1,2,4-triazole adsorbed on TiN(111), with a full layer of O in the places of the next N, and H on one O in three, coverage 1.08 × 10¹⁴ cm⁻², molecular state by rev-vdW-DF2 (remark: not checked against measurements; an idealized termination) -> adsorption energy E_ads (negative = exothermic) -0.90 eV
AlMe3 adsorbed on bare WC(0001), ending in W, coverage 1.14 × 10¹⁴ cm⁻², molecular state by vdW-DF2 (remark: the same calculation in r2SCAN+rVV10 missed its lab check; counts from the monomer, though the vapour can be largely dimers; at best metastable, as a reacted form is lower in r2SCAN+rVV10) -> adsorption energy E_ads (negative = exothermic) -1.02 eV
CO2 adsorbed on the CO-precovered Si-terminated CoSi2(111) surface (3.6 CO/nm²), supercell area of 1.12 nm² by rev-vdW-DF2 (remark: this method missed its lab check on clean surfaces) -> E_ads (negative if bound) -0.85 eV, ΔE_ads relative to the clean surface (positive = weaker adsorption) -0.18 eV
NH3(ads) on CH2CHCH2-precovered Rh(111) with a CH2CHCH2 areal density of 2.0 × 10^14 cm⁻², supercell area of 1.01 nm² by optB88-vdW//rev-vdW-DF2 (remark: the same calculation in rev-vdW-DF2 missed its lab check on clean surfaces) -> E_ads (negative if bound) -0.91 eV, ΔE_ads relative to the clean surface (positive = weaker adsorption) 0.22 eV
Al(N(CH3)2)2(Me-amd) adsorbed on Al/Sc-terminated Al3Sc(111), Me-amd: N,N'-dimethylacetamidinate by rev-vdW-DF2 (remark: this method missed its lab check) -> E_ads (negative if bound) -1.83 eV, E_form using solid Al and CH4, NH3 and H2 gases as references 4.88 eV
SbMe3 adsorbed on α-cristobalite SiO2(101) with 4.9 single silanols per nm², coverage 0.61 × 10¹⁴ cm⁻², molecular state by rev-vdW-DF2//r²SCAN+rVV10 (remark: the same calculation in r2SCAN+rVV10 missed its lab check) -> adsorption energy E_ads (negative = exothermic) -0.43 eV
MoOBr2 adsorbed on Si-terminated tetragonal MoSi2(112) by r²SCAN+rVV10//rev-vdW-DF2 (remark: the same calculation in rev-vdW-DF2 missed its lab check; some starts fell apart, so it may be short-lived) -> E_ads (negative if bound) -4.52 eV, E_form using solid Mo and HBr, H2O and H2 gases as references -3.73 eV
Ti(NMe2)4 adsorbed on Si(100)-(2×1), with one NH2 and one H on each dimer, and every NH2 on the same side of the row, coverage 0.85 × 10¹⁴ cm⁻², molecular state by HSE06-D3//r²SCAN+rVV10 (remark: not checked against measurements) -> adsorption energy E_ads (negative = exothermic) -0.74 eV
HfCl4 on clean Ni(111), coverage 1.20 × 10¹⁴ cm⁻², molecular state by vdW-DF2 (remark: the same calculation in r2SCAN+rVV10 missed its lab check) -> adsorption energy E_ads (negative = exothermic) -0.80 eV
tBuCOOH adsorbed on Co(0001), with a full layer of H in fcc hollows, coverage 1.19 × 10¹⁴ cm⁻², molecular state by r²SCAN+rVV10 (remark: not checked against measurements) -> adsorption energy E_ads (negative = exothermic) -0.50 eV
BF3 on the 0.25 ML hcp-O (2×2) precovered Ru(0001) surface, coverage 0.99 × 10¹⁴ cm⁻², molecular state by vdW-DF2 (remark: not checked against measurements) -> adsorption energy E_ads (negative = exothermic) -0.34 eV
2,2,6,6-tetramethyl-3,5-heptanedione (enol) adsorbed on hydroxylated monoclinic HfO2(-111), with 2.3 terminal OH and 2.3 bridging OH per nm², coverage 0.57 × 10¹⁴ cm⁻², molecular state by ωB97M-V//r²SCAN+rVV10 (remark: not checked against measurements; at best metastable, as a reacted form is lower in r2SCAN+rVV10) -> adsorption energy E_ads (negative = exothermic) -1.87 eV